DFT results

| compound | method | remark | log10 of the rate constant of the forward reaction in s⁻¹ at 200 °C | log10 of the rate constant of the forward reaction in s⁻¹ at 300 °C | log10 of the rate constant of the forward reaction in s⁻¹ at 400 °C | log10 of the reverse rate constant in s⁻¹ at 300 °C, per site at unit coverages |
|---|---|---|---|---|---|---|
| the reaction C2H5* → CH3CH* + H* on Al/Ru-terminated RuAl(110) | harmonic transition-state theory on rev-vdW-DF2 | this method missed its lab check on barriers | 11.8 | 12.0 | 12.2 | 8.5 |